Ni₂O₄Pd (#65), temp. 600 K
functional: r²SCAN+U
median speed of the phonons responsible for heat conduction along the easiest heat-flow direction: 2.8 km s⁻¹
median heat-carrier lifetime in the most thermally conductive direction: 3.1 ps

BaV8O16 (P-1)
functional: PBEsol+U
highest polar LO phonon frequency: 724 cm-1